Computed values

r2SCAN ΔSCF on r2SCAN+rVV10 geometries predicts that a Cl atom (in Cl3W; bonded to W, and to 2 Ru of the surface) of the adsorbed product of the step WCl4* → WCl3* + Cl* (earlier: WCl5 dissociates at its bond to Cl) on adsorbate-free Ru(0001) (adsorption density 0.99 nm⁻²) (remark: not checked against measurements; the product may have lower forms) has a core-level Cl 2p3/2 binding-energy shift (relative to Cl bonded to H in gaseous HCl, after adding the adsorbate-free surface's work function) of -3.34 eV, an initial-state part of the Cl 2p3/2 shift (relative to Cl bonded to H in gaseous HCl, after adding the adsorbate-free surface's work function) of 1.20 eV and a final-state (screening) part of the Cl 2p3/2 shift (relative to Cl bonded to H in gaseous HCl, after adding the adsorbate-free surface's work function) of -4.54 eV.
r2SCAN on r2SCAN+rVV10 geometries predicts that an O-site vacancy at the (010)-plane 180° domain wall in Pca2₁ orthorhombic ZrO2 (tetragonal mode in antiphase across the wall, in-register polar layers (Pbca-like), 0 charge state, defect position (0.25, 0.25, 0.25) in nonpolar parent cell units, O site of coordination number 4, one defect every 54 Å² of wall, wall motion via oxygen crossing the cation layer) (remark: not checked against measurements) has a barrier for the wall to step through the defect (easier direction) of 0.720 eV, a barrier for the wall to step through the defect (harder direction) of 0.737 eV, a highest overall climb for the wall to pass the defect (easier direction) of 0.720 eV, a highest overall climb for the wall to pass the defect (harder direction) of 0.737 eV and a barrier for the same area of wall without the defect of 0.688 eV.
ωB97M-V//ωB97X-D3(BJ) predicts that gas-phase ligand exchange between Rh(CH2CHCH2)3 and AlCl3 to form Rh(CH2CHCH2)2Cl and Al(CH2CHCH2)Cl2 (remark: not checked against measurements) has a reaction enthalpy at 298 K of 92.9 kJ/mol, a Gibbs energy of reaction at 100 °C and 1 bar of 76.2 kJ/mol, a Gibbs energy of reaction at 200 °C and 1 bar of 72.4 kJ/mol, a Gibbs energy of reaction at 300 °C and 1 bar of 68.9 kJ/mol and a Gibbs energy of reaction at 400 °C and 1 bar of 65.4 kJ/mol.
rev-vdW-DF2 predicts that H2/HfN(100) with mixed Hf/N termination (remark: the program warned about an electronic state) has a shortest bond from adsorbate H to surface Hf of 2.32 Å and a H-H bond length within the adsorbate of 0.77 Å.